Computed values

Task: estimate the HSE06@PBE result for a two-dimensional crystal of GeSb2Se2Te2 (remark: doubtful).
Answer: electron affinity 5.30 eV

Task: estimate the DFT-HSE06 result for a two-dimensional crystal of ordered As2Se1.5S1.5 (uniaxial ε = +2% along the shortest lattice translation) (remark: doubtful).
Answer: electron affinity 3.35 eV

Q: What does DFT (LDA) give for a sheet of CrCl3 (+3% biaxial strain in its plane)?
A: The electron affinity is 5.20 eV.

Task: estimate the DFT-PBE result for a two-dimensional crystal of Ge2Al2S5.
Answer: electron affinity 5.27 eV

Task: estimate the HSE06@PBE result for a two-dimensional crystal of ordered Sn0.5Ge0.5Te.
Answer: electron affinity 3.59 eV

Q: What does HSE06@PBE give for a sheet of SnSb2Se2Te2 (+1.6% uniaxial strain along a shortest lattice vector) (remark: doubtful)?
A: The electron affinity is 4.31 eV.

Q: What does DFT-PBE give for a sheet of WTe2 (-1.5% biaxial strain in its plane)?
A: The electron affinity is 3.41 eV.

Task: estimate the DFT-PBE result for a sheet of SnCl2.
Answer: electron affinity 4.39 eV